| Formula | System | Theory | Remark | Electric quadrupole coupling constant C_Q of the O-17 nucleus [MHz] |
|---|---|---|---|---|
| amorphous InGaZnO4 | O atom (bonded to 1 In, 1 Ga and 2 Zn; 2.53 Å from the defect) at interstitial H (charge -1; as H on metal; nearest metals Zn at 1.7 Å, In at 1.9 Å, Zn at 2.4 Å, In at 3.1 Å and Ga at 3.5 Å) | HSE06 on r²SCAN geometries | such values missed their lab check; a learned potential made the glass; usually not the lowest form at this charge | 3.18 |